* tetragonal lithium metaborate (LiBO2) [I-42d], temperature: 300: r2SCAN lattice contribution to the thermal conductivity at room temperature, maximized over direction (Boltzmann equation, r2SCAN functional) 37.77 W/mK, isotropic average of the lattice thermal conductivity tensor at room temperature without isotopic disorder (phonon Boltzmann equation, r2SCAN meta-GGA) 36.41 W/mK, four-phonon (4ph) share of scattering among the phonons responsible for heat transport at room temperature from the Peierls–Boltzmann equation in r2SCAN 4.0 %, Λ_50 at room temperature (phonon BTE, r2SCAN) 72.1 nm, BTE-calculated LTC along the a axis at room temperature using r2SCAN 33.94 W/mK, r2SCAN lattice thermal conductivity κ_L in the b direction at room temperature from the phonon Boltzmann equation 33.94 W/mK
* monoclinic SrY2Te4 [P2/m]: r2SCAN+rVV10 lattice contribution to the thermal conductivity at room temperature, maximized over direction (Boltzmann equation, r2SCAN functional) 4.72 W/mK
* trigonal LiLuPt3Be13 [P3m1], temperature: 300: r2SCAN lattice contribution to the thermal conductivity at room temperature, maximized over direction (Boltzmann equation, r2SCAN functional) 6.61 W/mK, isotropic average of the lattice thermal conductivity tensor at room temperature without isotopic disorder (phonon Boltzmann equation, r2SCAN meta-GGA) 5.82 W/mK, four-phonon (4ph) share of scattering among the phonons responsible for heat transport at room temperature from the Peierls–Boltzmann equation in r2SCAN 4.6 %, Λ_50 at room temperature (phonon BTE, r2SCAN) 63.7 nm, BTE-calculated LTC along the a axis at room temperature using r2SCAN 6.61 W/mK, r2SCAN lattice thermal conductivity κ_L in the b direction at room temperature from the phonon Boltzmann equation 6.61 W/mK
* monoclinic HgCd3Sb3As2P3 [P21]: r2SCAN lattice contribution to the thermal conductivity at room temperature, maximized over direction (Boltzmann equation, r2SCAN functional) 2.68 W/mK, isotropic average of the lattice thermal conductivity tensor at room temperature without isotopic disorder (phonon Boltzmann equation, r2SCAN meta-GGA) 2.47 W/mK, four-phonon (4ph) share of scattering among the phonons responsible for heat transport at room temperature from the Peierls–Boltzmann equation in r2SCAN 12.2 %, Λ_50 at room temperature (phonon BTE, r2SCAN) 215.2 nm, BTE-calculated LTC along the a axis at room temperature using r2SCAN 2.68 W/mK, r2SCAN lattice thermal conductivity κ_L in the b direction at room temperature from the phonon Boltzmann equation 2.57 W/mK
* orthorhombic Be2GeSiN4 [Pmn21], temperature: 300, grain: 20: r2SCAN lattice contribution to the thermal conductivity at room temperature, maximized over direction (Boltzmann equation, r2SCAN functional) 90.95 W/mK, isotropic average of the lattice thermal conductivity tensor at room temperature without isotopic disorder (phonon Boltzmann equation, r2SCAN meta-GGA) 93.04 W/mK, four-phonon (4ph) share of scattering among the phonons responsible for heat transport at room temperature from the Peierls–Boltzmann equation in r2SCAN 1.2 %, Λ_50 at room temperature (phonon BTE, r2SCAN) 259.7 nm, BTE-calculated LTC along the a axis at room temperature using r2SCAN 90.95 W/mK, r2SCAN lattice thermal conductivity κ_L in the b direction at room temperature from the phonon Boltzmann equation 68.30 W/mK
* Ta2V4O9 [P-3c1], temperature: 300: r2SCAN (remark: without scattering by spins) lattice contribution to the thermal conductivity at room temperature, maximized over direction (Boltzmann equation, r2SCAN functional) 10.30 W/mK, isotropic average of the lattice thermal conductivity tensor at room temperature without isotopic disorder (phonon Boltzmann equation, r2SCAN meta-GGA) 10.15 W/mK, BTE-calculated LTC along the a axis at room temperature using r2SCAN 10.30 W/mK, r2SCAN lattice thermal conductivity κ_L in the b direction at room temperature from the phonon Boltzmann equation 10.30 W/mK, r2SCAN BTE lattice thermal conductivity along c at room temperature 9.75 W/mK
* monoclinic Cs2Ag2Cu2TaVTe8 [P21], temperature: 300: r2SCAN+rVV10 lattice contribution to the thermal conductivity at room temperature, maximized over direction (Boltzmann equation, r2SCAN functional) 0.56 W/mK, isotropic average of the lattice thermal conductivity tensor at room temperature without isotopic disorder (phonon Boltzmann equation, r2SCAN meta-GGA) 0.36 W/mK, four-phonon (4ph) share of scattering among the phonons responsible for heat transport at room temperature from the Peierls–Boltzmann equation in r2SCAN 14.5 %, Λ_50 at room temperature (phonon BTE, r2SCAN) 15.1 nm, BTE-calculated LTC along the a axis at room temperature using r2SCAN 0.25 W/mK, r2SCAN lattice thermal conductivity κ_L in the b direction at room temperature from the phonon Boltzmann equation 0.56 W/mK
* monoclinic Cu2ZnGeTeS3 [Cm]: r2SCAN lattice contribution to the thermal conductivity at room temperature, maximized over direction (Boltzmann equation, r2SCAN functional) 7.29 W/mK
* monoclinic Ag2CdSnSe4 [Pc]: r2SCAN lattice contribution to the thermal conductivity at room temperature, maximized over direction (Boltzmann equation, r2SCAN functional) 0.60 W/mK
* trigonal SnGe2O6 [P-31m], temperature: 300: r2SCAN lattice contribution to the thermal conductivity at room temperature, maximized over direction (Boltzmann equation, r2SCAN functional) 31.64 W/mK, isotropic average of the lattice thermal conductivity tensor at room temperature without isotopic disorder (phonon Boltzmann equation, r2SCAN meta-GGA) 32.15 W/mK, four-phonon (4ph) share of scattering among the phonons responsible for heat transport at room temperature from the Peierls–Boltzmann equation in r2SCAN 2.0 %, Λ_50 at room temperature (phonon BTE, r2SCAN) 111.9 nm, BTE-calculated LTC along the a axis at room temperature using r2SCAN 30.51 W/mK, r2SCAN lattice thermal conductivity κ_L in the b direction at room temperature from the phonon Boltzmann equation 30.51 W/mK
* tetragonal RaLa2Al2O7 [I4/mmm], temperature: 300: r2SCAN lattice contribution to the thermal conductivity at room temperature, maximized over direction (Boltzmann equation, r2SCAN functional) 5.80 W/mK, isotropic average of the lattice thermal conductivity tensor at room temperature without isotopic disorder (phonon Boltzmann equation, r2SCAN meta-GGA) 5.31 W/mK, four-phonon (4ph) share of scattering among the phonons responsible for heat transport at room temperature from the Peierls–Boltzmann equation in r2SCAN 15.7 %, Λ_50 at room temperature (phonon BTE, r2SCAN) 52.2 nm, BTE-calculated LTC along the a axis at room temperature using r2SCAN 5.80 W/mK, r2SCAN lattice thermal conductivity κ_L in the b direction at room temperature from the phonon Boltzmann equation 5.80 W/mK
* ilmenite-type calcium tin oxide, temperature: 300: r2SCAN lattice contribution to the thermal conductivity at room temperature, maximized over direction (Boltzmann equation, r2SCAN functional) 13.18 W/mK, isotropic average of the lattice thermal conductivity tensor at room temperature without isotopic disorder (phonon Boltzmann equation, r2SCAN meta-GGA) 11.99 W/mK, four-phonon (4ph) share of scattering among the phonons responsible for heat transport at room temperature from the Peierls–Boltzmann equation in r2SCAN 3.4 %, Λ_50 at room temperature (phonon BTE, r2SCAN) 69.0 nm, BTE-calculated LTC along the a axis at room temperature using r2SCAN 13.18 W/mK, r2SCAN lattice thermal conductivity κ_L in the b direction at room temperature from the phonon Boltzmann equation 13.18 W/mK [experiment: CaSnO3 (Pnma): thermal conductivity = 0.0302 W/(cm K), or 3.02 W/(m K) (ceramic, 317.9 K, sample density 5.08 g/cm3, water absorption 0.57%, longitudinal heat flow)]